{"formula": "the reaction SiH3Cl* → SiH3* + Cl* on Si-terminated PtSi(011) (axes b < a < c) precovered with 15.8 Si per nm²", "case": "1.58 nm² cell", "xc": "RPBE//rev-vdW-DF2", "remark": "not checked against measurements; the surface itself rearranges; the layer rearranges into a lower form than its reference; the search may have missed a lower arrangement of the layer", "reaction energy (each species adsorbed separately) [eV]": -1.20}
{"formula": "non-crystalline Ga2O3", "case": "Ga atom (bonded to 6 O; 3.47 Å from the defect) at an O vacancy with one H 2.9 Å away (charge -1; as H on metal; the missing O was bonded to 3 Ga; the metals nearest to the vacant site are Ga at 1.3 Å, Ga at 1.6 Å, Ga at 2.6 Å, Ga at 3.5 Å and Ga at 3.5 Å)", "xc": "DFT (r2SCAN)", "remark": "not checked against measurements; a learned potential made the glass; metals trap two of the electrons; without the cell's charged background, about 0.2 eV higher per unit of positive charge; with the core hole its sign may differ", "initial-state Ga 1s binding-energy shift (relative to its element's mean in the defect-free film) [eV]": 0.00, "initial-state Ga 1s binding-energy shift (relative to the same atom without the defect) [eV]": -0.31}
{"formula": "reaction Ni(dmap)2* → Ni(CH3N(CH3)CH2C(CH3)O)(dmap)* + H* on Al-terminated Ni2Al3(10-11)", "case": "dmap: 1-dimethylamino-2-propoxide", "xc": "RPBE//rev-vdW-DF2", "remark": "this method puts whole depositions too far uphill; a bond is so stretched that an adsorbate may be little more than its pieces", "reaction energy (each species adsorbed separately) [eV]": 0.52}
{"formula": "germanium-I", "case": "monovacancy neighboring a hydrogen interstitial defect, at the measured lattice, charge 0, spin 1/2, about Cs symmetry, nucleus: Ge with 4 Ge at 2.45 to 2.48 Å, 2.48 Å from the atom with the most spin, mean of 2 alike", "xc": "PBEsol on HSE06 geometries", "remark": "probably depends on the cell's size; sensitive to the k-mesh", "net spin on the atom (in its Voronoi cell) [electrons]": 0.037}
{"formula": "low quartz (silicon dioxide)", "case": "substitutional gallium on the silicon site neighboring substitutional gallium on the silicon site, charge -1, spin 1/2, about C1 symmetry, nucleus: O with 1 Si at 1.59 Å and 1 Ga at 1.78 Å, 2.84 Å from the atom with the most spin", "xc": "hybrid DFT (HSE06)", "isotropic ¹⁷O hyperfine coupling a [MHz]": -5.12, "axial ¹⁷O hyperfine coupling b (A∥ = a + 2b) [MHz]": -3.78, "quadrupole coupling eQVzz/h of ¹⁷O [MHz]": -4.85, "field-gradient asymmetry η": 0.36, "net spin on the atom (in its Voronoi cell) [electrons]": 0.019, "net s spin on the atom (in its PAW sphere) [electrons]": 0.001}
{"formula": "beta-trisilicon tetranitride", "case": "substitutional aluminum on the silicon site neighboring a silicon-on-nitrogen antisite defect, charge +1, spin 1/2, on the N site with 3 Si at a mean 1.73 Å, about C1 symmetry, nucleus: Si with 3 N at 1.71 to 1.73 Å and 1 Si at 2.21 Å, 2.21 Å from the atom with the most spin", "xc": "DD-PBE0 on HSE06 geometries", "remark": "this charge is never the stable one", "net spin on the atom (in its Voronoi cell) [electrons]": 0.031}
{"formula": "baddeleyite-type hafnium dioxide", "case": "substitutional niobium on the hafnium site neighboring substitutional scandium on the hafnium site, charge -1, spin 1/2, about C1 symmetry, nucleus: Sc with 7 O at 2.06 to 2.31 Å, part of the defect, 3.85 Å from the atom with the most spin", "xc": "PBEsol on HSE06 geometries", "remark": "transition-metal guests' couplings missed their lab check", "isotropic ⁴⁵Sc hyperfine coupling a [MHz]": 3.67, "axial ⁴⁵Sc hyperfine coupling b (A∥ = a + 2b) [MHz]": 0.91}
{"formula": "CoSi", "sg": "P213", "case": "free-standing 0.76 nm thick (111) film, 12 atomic layers, unlike faces with the top one Co-terminated and cut 0.71 Å above the next Si layer, with 3 O atoms/nm² adsorbed in an ordered layer on the top face", "xc": "PBEsol on rescaled r2SCAN geometries", "remark": "functionals differ widely on its moments; another spin state competes", "density of states at the Fermi level (per atom of the conductor) [states/(eV atom)]": 0.801}
{"formula": "theta-aluminium oxide", "case": "substitutional gallium on the aluminum site neighboring substitutional hafnium on the aluminum site, charge 0, spin 1/2, on the Al site with 4 O at a mean 1.77 Å and the Al site with 6 O at a mean 1.93 Å, about C1 symmetry, nucleus: Al with 6 O at 1.79 to 2.01 Å, 3.06 Å from the atom with the most spin", "xc": "DD-PBE0 on HSE06 geometries", "remark": "this charge is never the stable one", "quadrupole coupling eQVzz/h of ²⁷Al [MHz]": -7.03, "net spin on the atom (in its Voronoi cell) [electrons]": 0.011}
{"formula": "MeCp-precovered Rh(211) (1.7 ligands/nm²) with adsorbed N2H4", "case": "1.78 nm² cell", "xc": "rev-vdW-DF2", "remark": "the layer has a lower arrangement that the search missed", "net Bader charge on the adsorbate [e]": 0.20, "work function change on adsorption [eV]": -0.54, "highest harmonic wavenumber of the adsorbate [cm-1]": 3415}
{"formula": "monoclinic zirconium oxide", "sg": "P21/c", "case": "substitutional hafnium on the zirconium site neighboring substitutional magnesium on the zirconium site, charge -1, spin 1/2, about C1 symmetry, nucleus: O with 2 Zr at 1.99 to 2.02 Å and 1 Mg at 2.14 Å, 2.77 Å from the atom with the most spin", "xc": "hybrid DFT (HSE06)", "remark": "this charge is never the stable one", "isotropic ¹⁷O hyperfine coupling a [MHz]": -3.74, "axial ¹⁷O hyperfine coupling b (A∥ = a + 2b) [MHz]": -4.19, "quadrupole coupling eQVzz/h of ¹⁷O [MHz]": 1.08, "field-gradient asymmetry η": 0.18, "net spin on the atom (in its Voronoi cell) [electrons]": 0.022, "net s spin on the atom (in its PAW sphere) [electrons]": 0.001}
{"formula": "reaction TiBr* → Ti* + Br* on Si/Ti-terminated C54-TiSi2(131) (axes a < b < c)", "xc": "optB88-vdW//rev-vdW-DF2", "remark": "the same calculation in rev-vdW-DF2 missed its lab check", "activation barrier from the adsorbed reactant [eV]": 0.74}